WOCl4 adsorbed on a full inhibitor layer of aniline (bound by aniline → C6H6N* + ½ H2; 2.7 per nm²), less one molecule per cell, on W(110) (clean surface) (1.48 nm² periodic slab model) was studied in optB88-vdW//r2SCAN+rVV10 (remark: not checked against measurements), where its molecular adsorption energy (negative if bound) equals -4.48 eV.
H2 adsorbed on a full inhibitor layer of butylamine (bound by BuNH2 → C4H10N* + ½ H2; 5.6 per nm²) on TiN(100) (clean surface) (1.78 nm² periodic slab model) was studied in RPBE//r2SCAN+rVV10 (remark: r2SCAN+rVV10 missed its lab check on layers' densities and losses), where its molecular adsorption energy (negative if bound) equals 0.23 eV.
Within HSE06-D3(BJ)//r2SCAN+rVV10, tetrakis(ethylmethylamido)hafnium adsorbed on a full inhibitor layer of ethanol (bound by EtOH + OH* → C2H5O* + H2O; 5.9 per nm²) on a-HfO2 with a surface OH coverage of 6.7 per nm² (1.19 nm² periodic slab model) (remark: not checked against measurements; crowded by its periodic images; one patch of a glass that a learned potential made) is found to have a molecular adsorption energy (negative if bound) of -1.02 eV.
Within rev-vdW-DF2//r2SCAN+rVV10, tricarbonyl(trimethylenemethane)ruthenium adsorbed on a full inhibitor layer of p-toluidine (bound by toluidine → C7H8N* + ½ H2; 1.9 per nm²) on Ru(0001) (clean surface) (1.57 nm² periodic slab model) (remark: not checked against measurements; it binds more strongly between the inhibitors) is found to have a molecular adsorption energy (negative if bound) of -0.43 eV.
Bis(ethylcyclopentadienyl)ruthenium adsorbed on a full inhibitor layer of octylphosphonic acid (bound by OctPO3H2 + OH* → PC8H18O3* + H2O; 4.1 per nm²) on a-SiO2 with a surface OH coverage of 4.1 per nm² (1.45 nm² periodic slab model) was studied in optB88-vdW//r2SCAN+rVV10 (remark: not checked against measurements; one patch of a glass that a learned potential made; the slab has a lower form), where its molecular adsorption energy (negative if bound) equals -0.84 eV.
Within optB88-vdW//r2SCAN+rVV10, tricarbonyl(trimethylenemethane)ruthenium adsorbed on a full inhibitor layer of butanethiol (bound by BuSH → C4H9S* + ½ H2; 5.9 per nm²), less one molecule per cell, on Cu(100) (clean surface) (1.01 nm² periodic slab model) (remark: not checked against measurements; the reference layer relaxed to a lower form) is found to have a molecular adsorption energy (negative if bound) of -0.54 eV.